compound; case; method; remark; result
a-SiO2 with an OH site density of 4.1 sites/nm²; "TaCl5 adsorbed on a full inhibitor layer of (dimethylamino)trimethylsilane (bound by SiMe3(NMe2) + H* → SiC3H9* + C2H7N; 2.8 per nm²), 10 Pa gas pressure, 1.45 nm² cell"; transition-state theory on ωB97M-V//r²SCAN+rVV10; "not checked against measurements; one patch of a glass that a learned potential made; the slab has a lower form; with estimated vibrations"; log₁₀ of the equilibrium fractional surface coverage of the undissociated molecule at 400 °C, reactions excluded -9.1
clean Ru(0001) surface; "bis(ethylcyclopentadienyl)ruthenium adsorbed on a full inhibitor layer of methanethiol (bound by MeSH → CH3S* + ½ H2; 6.3 per nm²), less one molecule per cell,, 10 Pa gas pressure, 1.57 nm² cell"; transition-state theory on optB88-vdW//r²SCAN+rVV10; "not checked against measurements; with estimated vibrations"; log₁₀ of the equilibrium fractional surface coverage of the undissociated molecule at 250 °C, reactions excluded -6.2